Simulation summary

TaPd (space group P4/nmm) / PBEsol+DMFT / long-time d-shell moment in the paramagnet (maximum over sites) 0.000 Bohr magnetons / max. d-shell μ<sub>inst</sub> 0.820 Bohr magnetons / mass enhancement factor 1.008
YMn2PN (space group Cmcm), (100) surface, 7.1 Å film / PBEsol+DMFT / long-time d-shell moment in the paramagnet (maximum over sites) 3.661 Bohr magnetons / max. d-shell μ<sub>inst</sub> 3.805 Bohr magnetons
(10-11) FeNi<sub>6</sub> surface (space group R-3), slab thickness = 4.1 Å / PBEsol+DMFT / long-time d-shell moment in the paramagnet (maximum over sites) 2.633 Bohr magnetons / max. d-shell μ<sub>inst</sub> 2.807 Bohr magnetons
ZrTiSi<sub>2</sub>O<sub>8</sub> (space group Cm), Ta dopant on a Ti site (Ta<sub>Ti</sub>), 1/4 substitution / PBEsol+DMFT / long-time d-shell moment in the paramagnet (maximum over sites) 0.962 Bohr magnetons / max. d-shell μ<sub>inst</sub> 1.396 Bohr magnetons
Ti2Al5 (space group I4/mmm), neutral Ti vacancy, 35-atom cell / PBEsol+DMFT / long-time d-shell moment in the paramagnet (maximum over sites) 0.244 Bohr magnetons / max. d-shell μ<sub>inst</sub> 1.675 Bohr magnetons
(10-10) LaScNiP<sub>2</sub> surface (space group P6<sub>3</sub>mc), slab thickness = 6.9 Å / PBEsol+DMFT / long-time d-shell moment in the paramagnet (maximum over sites) 0.109 Bohr magnetons / max. d-shell μ<sub>inst</sub> 1.034 Bohr magnetons / mass enhancement factor 1.129
BaNbNiAs<sub>2</sub> (space group I-4m2) / PBEsol+DMFT / long-time d-shell moment in the paramagnet (maximum over sites) 0.270 Bohr magnetons / max. d-shell μ<sub>inst</sub> 1.762 Bohr magnetons
HfMn<sub>4</sub>In (space group F-43m), neutral In-on-Hf antisite (In<sub>Hf</sub>), 24-atom supercell / PBEsol+DMFT / long-time d-shell moment in the paramagnet (maximum over sites) 1.186 Bohr magnetons / max. d-shell μ<sub>inst</sub> 2.313 Bohr magnetons
Zr3Ti2N5 (space group I4/mmm), (001) surface, 11.1 Å film / PBEsol+DMFT / long-time d-shell moment in the paramagnet (maximum over sites) 0.163 Bohr magnetons / max. d-shell μ<sub>inst</sub> 1.468 Bohr magnetons / mass enhancement factor 1.178
(110) IrCoGe<sub>2</sub> surface (space group Fm-3m), slab thickness = 6.3 Å / PBEsol+DMFT / long-time d-shell moment in the paramagnet (maximum over sites) 0.589 Bohr magnetons / max. d-shell μ<sub>inst</sub> 1.517 Bohr magnetons / mass enhancement factor 1.616
Co3CuAl2 (space group P3m1) / PBEsol+DMFT / long-time d-shell moment in the paramagnet (maximum over sites) 0.569 Bohr magnetons / max. d-shell μ<sub>inst</sub> 1.522 Bohr magnetons / mass enhancement factor 1.849
Co<sub>2</sub>Hf<sub>3</sub>Ge<sub>4</sub> (space group C2/m) / PBEsol+DMFT / long-time d-shell moment in the paramagnet (maximum over sites) 0.248 Bohr magnetons / max. d-shell μ<sub>inst</sub> 1.390 Bohr magnetons / mass enhancement factor 1.310
NaMnBi (space group P4/nmm) / PBEsol+DMFT / long-time d-shell moment in the paramagnet (maximum over sites) 4.644 Bohr magnetons / max. d-shell μ<sub>inst</sub> 4.684 Bohr magnetons
Ca<sub>3</sub>Mn<sub>6</sub>S<sub>2</sub>I<sub>16</sub> (space group C2/m), dopants close together / PBEsol+DMFT / long-time d-shell moment in the paramagnet (maximum over sites) 4.863 Bohr magnetons / max. d-shell μ<sub>inst</sub> 4.877 Bohr magnetons
Mg<sub>3</sub>Y<sub>2</sub>Cu (space group R-3m), Co dopant on a Cu site (Co<sub>Cu</sub>), 1/4 substitution / PBEsol+DMFT / long-time d-shell moment in the paramagnet (maximum over sites) 0.432 Bohr magnetons / max. d-shell μ<sub>inst</sub> 1.486 Bohr magnetons
Mn<sub>2</sub>IrCo<sub>2</sub>PtAl<sub>2</sub> (space group P-4m2) / PBEsol+DMFT / long-time d-shell moment in the paramagnet (maximum over sites) 3.584 Bohr magnetons / max. d-shell μ<sub>inst</sub> 3.741 Bohr magnetons
Ti<sub>4</sub>CO (space group I4<sub>1</sub>md) / PBEsol+DMFT / long-time d-shell moment in the paramagnet (maximum over sites) 0.103 Bohr magnetons / max. d-shell μ<sub>inst</sub> 1.592 Bohr magnetons / mass enhancement factor 1.202
RuNi4Ag3 (space group P1) / PBEsol+DMFT / long-time d-shell moment in the paramagnet (maximum over sites) 0.534 Bohr magnetons / max. d-shell μ<sub>inst</sub> 1.638 Bohr magnetons / mass enhancement factor 2.173
Hf8Co4Sn3Sb (space group Cm) / PBEsol+DMFT / long-time d-shell moment in the paramagnet (maximum over sites) 0.129 Bohr magnetons / max. d-shell μ<sub>inst</sub> 1.441 Bohr magnetons / mass enhancement factor 1.093
Ruddlesden–Popper Sr<sub>4</sub>Cr<sub>3</sub>O<sub>10</sub>, N dopant on an O site (N<sub>O</sub>) (site 2 of 4), N doping level: 10% / PBEsol+DMFT (remark: not the ground state) / long-time d-shell moment in the paramagnet (maximum over sites) 2.754 Bohr magnetons / max. d-shell μ<sub>inst</sub> 2.970 Bohr magnetons
Ti<sub>4</sub>S<sub>6</sub>TeSe (space group Cm) / PBEsol+DMFT / long-time d-shell moment in the paramagnet (maximum over sites) 0.066 Bohr magnetons / max. d-shell μ<sub>inst</sub> 1.476 Bohr magnetons / mass enhancement factor 1.094
LaFe<sub>4</sub>Al<sub>8</sub> (space group C2/m), Ga dopant on an Al site (Ga<sub>Al</sub>) (10-fold site), 1/16 substitution / PBEsol+DMFT / long-time d-shell moment in the paramagnet (maximum over sites) 1.121 Bohr magnetons / max. d-shell μ<sub>inst</sub> 1.988 Bohr magnetons
MnCoGe (space group P63/mmc), Pb substituting for Ge, 1 in 12 / PBEsol+DMFT / long-time d-shell moment in the paramagnet (maximum over sites) 2.848 Bohr magnetons / max. d-shell μ<sub>inst</sub> 3.163 Bohr magnetons
MnFeSi (space group P-62m), Al substituting for Fe, 11.1% Al / PBEsol+DMFT / long-time d-shell moment in the paramagnet (maximum over sites) 2.828 Bohr magnetons / max. d-shell μ<sub>inst</sub> 3.138 Bohr magnetons